DFT results

r2SCAN-D4//ωB97X-D3(BJ) gives the fragmentation of gaseous MoF5(NCO) into MoF5 and NCO⁻ upon electron capture (remark: not checked against measurements) a thermochemical onset at 0 K of -0.51 eV.
scalar-relativistic CCSD(T) predicts that an isolated pair of neutral Ar and Pb atoms (lowest electronic state found, relative to the separate atoms) (remark: not checked against measurements) has an interaction energy ΔE_int at 0.9 Å of 277.6 eV.
detailed balance with unit sticking on r2SCAN+rVV10//rev-vdW-DF2 predicts that CoI2 adsorbate on CoSi2(111), Si-terminated (remark: the same calculation in rev-vdW-DF2 missed its lab check on binding energies) has a log10 k_des (s⁻¹) at 200 °C of -18.8, a log10 k_des (s⁻¹) at 300 °C of -12.5 and a log10 k_des (s⁻¹) at 400 °C of -8.1.
r2SCAN with HSE06 band edges gives a Co substitutional on Sn in tetragonal rutile SnO2 (under the most favourable growth conditions for the dopant, Δμ_Co = -1.77 eV and Δμ_Sn = -3.41 eV relative to the elemental phases) (remark: the defect may not keep this charge in a larger cell; not checked against measurements) a formation energy in the +2 charge state with the Fermi level at the valence band maximum of 1.42 eV.
r2SCAN+rVV10 predicts that ZrO2 (polar orthorhombic Pca2₁) doped with Sc on 18.8% of the cation sublattice and charge-balanced by vacancies on 4.69% of O sites (stress-free, single Zr26Sc6O61 special quasirandom structure, lowest-barrier path found without constraints for polarization reversal in 32 formula units) (remark: not checked against measurements; a more distorted form of the stress-free polar phase is lower) has a polarisation switching barrier of 13.3 meV per formula unit.
transition-state theory on optB88-vdW//r2SCAN+rVV10 (no better than guessing on published processes) gives the initial uptake of Mo(CO)6 after the inhibitor (dimethylamino)trimethylsilane (100 Pa; a layer with a one-molecule gap in each cell wherever it stays) on adsorbate-free W(110) against non-crystalline Si3N4 with 4.3 NH2 and 4.3 NH per square nanometre (precursor partial pressure 10 Pa) (remark: r2SCAN+rVV10 missed its lab check on sticking probabilities; first steps on ideal surfaces, not a film's selectivity; one patch of a glass that a learned potential made; the slab has a lower form; this approach missed its lab check on selectivity; uptake on W(110) may be too high) a log10[uptake rate on W(110) / uptake rate on Si3N4] at 150 °C of 10.4, a log10[uptake rate on W(110) / uptake rate on Si3N4] at 250 °C of 9.2 and a log10[uptake rate on W(110) / uptake rate on Si3N4] at 350 °C of 8.4.
r2SCAN on r2SCAN+rVV10 geometries gives a surface O atom (bonded to H and Si, and to Hf of the adsorbate; level with the adsorbate-free surface's top heavy atom) beside the adsorbed product of the step Hf-O-H* + SiCl4 → Hf-O-SiCl3* + HCl (earlier: HfCl4 binds at O-H and loses Cl as HCl, then H2O replaces the grafted group's Cl with OH, releasing HCl (three times)) on low-cristobalite SiO2 (101) facet terminated by single silanols at 4.9/nm² (adsorption density 0.61 nm⁻²) (remark: the product may have lower forms) a Bader atomic charge q(O) in the electronic ground state of -1.47 e and a Q_Bader of O (final state, incl. core-hole charge) of -0.90 e.
rev-vdW-DF2 gives SiIN(C(CH3)(NCH(CH3)2))(CH(CH3)2) adsorbed at the NiSi(111) facet with mixed nickel and silicon termination (remark: the surface itself rearranges) a q_Bader(ads) of -1.53 e, an adsorbate-induced work function change, one adsorbate per 1.54 nm² of -0.78 eV and a largest harmonic frequency of the adsorbed species of 3089 cm-1.